Computed values

Calculations on ZrSbSe (Immm) with DFT (r2SCAN) yield an electric field gradient Vzz at Zr of 5.88 ×10²¹ V/m², an EFG asymmetry (Zr) of 0.22, a magnitude of e²qQ/h at the Zr site of 25.0 MHz, a highest nuclear quadrupole resonance frequency of zirconium of 7.44 MHz, an electric field gradient Vzz at Sb of 25.0 ×10²¹ V/m² and an EFG asymmetry (Sb) of 0.57.

With r²SCAN+rVV10 shifted to the HSE06 gap, we obtain for CsTaVS5 (P-1) a computed excess of the optical onset over the energy gap of 0.03 eV, an absorption threshold for vertical transitions at α = 10 μm⁻¹ of 1.47 eV, an α at 589 nm (direct transitions only) of 10 per μm and an ideal PCE at 0.5 μm absorber thickness (direct transitions only) of 27.9 %.

With r²SCAN+rVV10, we obtain for Cu2ZrTe3 (P21/m) a copper 3d occupation number per atom of 9.7, a centroid of the occupied Cu 3d PDOS (EF = 0) of -3.39 eV, a zirconium 4d occupation number per atom of 3.0, a centroid of the occupied Zr 4d PDOS (EF = 0) of -3.16 eV, a tellurium 5s occupation number per atom of 1.8 and a centroid of the occupied Te 5s PDOS (EF = 0) of -11.74 eV.

Calculations on YbPdF6 (R-3) with hybrid DFT (HSE06) yield a computed energy gap of 2.43 eV.

Calculations on YMg2GeN (P4/mmm) with DFT (r2SCAN) yield an yttrium 4d occupation number per atom of 2.1, a centroid of the occupied Y 4d PDOS (EF = 0) of -3.38 eV, a germanium 4s occupation number per atom of 1.5, a centroid of the occupied Ge 4s PDOS (EF = 0) of -8.79 eV, a germanium 4p occupation number per atom of 3.8 and a centroid of the occupied Ge 4p PDOS (EF = 0) of -2.44 eV.

Calculations on AuSeBr (Pnma) with r²SCAN+rVV10 yield a computed min. direct gap (incl. SOC) of 1.16 eV.

Calculations on Ca12Pd6Sn (Im-3) with DFT (r2SCAN) yield a distance between nearest palladium atoms of 2.65 angstrom, a minimum calcium–palladium bond distance d_min of 2.80 angstrom and a minimum calcium–tin bond distance d_min of 3.62 angstrom.

With DFT (r2SCAN), we obtain for La2In (P-6m2) a single-crystal elastic constant C11 of 66.5 GPa, a single-crystal elastic constant C12 of 38.3 GPa, a single-crystal elastic constant C13 of 20.2 GPa, a single-crystal elastic constant C33 of 78.6 GPa and a single-crystal elastic constant C44 of 20.6 GPa.

Calculations on GdBiCu2O2S2 (P4mm) with hybrid DFT (HSE06) yield a computed energy gap of 1.74 eV.

Calculations on TiAgAl2 (P4/mmm) with DFT (r2SCAN) yield a shear elastic modulus of 65.6 GPa, a Young's modulus E of 166 GPa, a Poisson ratio of 0.27, a density of 5.46 g/cm3, a hydrostatic bulk modulus of 119 GPa and a universal elastic anisotropy (AU) of 0.46.

With r²SCAN shifted to the HSE06 gap, we obtain for Li3Tb2SbS6 (C2/m) (remark: 4f levels left out) an absorption threshold for vertical transitions at α = 1 μm⁻¹ of 3.13 eV, a computed excess of the optical onset over the energy gap of 0.56 eV, an absorption threshold for vertical transitions at α = 10 μm⁻¹ of 3.26 eV, an α at 589 nm (direct transitions only) of 0.00 per μm and an ideal PCE at 0.5 μm absorber thickness (direct transitions only) of 3.1 %.

Calculations on SrHfF6 (Cmme) with DFT (r2SCAN) yield a minimum hafnium–fluorine bond distance d_min of 2.02 angstrom and a minimum strontium–fluorine bond distance d_min of 2.47 angstrom.

Calculations on orthorhombic SrBi4Ti4O15 with DFT (r2SCAN) yield an electron effective mass for density of states calculations of 2.7 mₑ, a conduction band effective density of states Nc at 300 K of 1.1e+20 cm⁻³, an energy of the next conduction band above the lowest one of 0.00 eV, a hole mass of 7.8 mₑ, a valence-band density-of-states effective mass of 8.0 mₑ and a Nv at 300 K of 5.6e+20 cm⁻³.

Calculations on BaCuBi (P-6m2) with r²SCAN+rVV10 yield an electric field gradient Vzz at Ba of -5.43 ×10²¹ V/m², an EFG asymmetry (Ba) of 0.00, a magnitude of e²qQ/h at the Ba site of 31.0 MHz, a highest nuclear quadrupole resonance frequency of barium of 15.5 MHz, an electric field gradient Vzz at Cu of 8.28 ×10²¹ V/m² and an EFG asymmetry (Cu) of 0.00.

With DFT (r2SCAN), we obtain for TaVAl2 (P4/mmm) an ωp of 3.82 eV, an rms band velocity at the Fermi level of 4.76 ×10⁵ m/s, a ρ0λ product of 18.5 ×10⁻¹⁶ Ω m², a ħω_p,min of 2.70 eV, a plasma frequency along the direction where it is highest of 5.41 eV and a resistivity scaling figure of merit ρλ for the best axis of 9.93 ×10⁻¹⁶ Ω m².

With DFT (r2SCAN), we obtain for LaNi3Zn9 (C2/m) a DOS at EF of 0.46 per eV per atom.